the TS for gas-phase activation of HCl by Pt(CH2CHCH2)2 via oxidative addition to form PtH(CH2CHCH2)2Cl (singlet path) was studied in ωB97X-D3(BJ), where its Cl···H separation in the bond undergoing cleavage equals 1.83 Å, its MBO(Cl–H) for the breaking bond equals 0.30, its forming Pt–Cl bond length equals 2.59 Å, its Mayer bond order of the developing platinum–chlorine bond equals 0.45, its forming Pt–H bond length equals 1.59 Å and its Mayer bond order of the developing platinum–hydrogen bond equals 0.59. the bimolecular gas-phase abstraction step Cl + Si(CH3)4 → Si(CH2)(CH3)3 + HCl was studied in ωB97X-D3(BJ), where its newly formed Cl–H bond distance in product 2 equals 1.28 Å, its second-product Mayer bond order for the newly created Cl–H bond equals 0.99 and its Hirshfeld charge on Cl in the second product equals -0.13 e.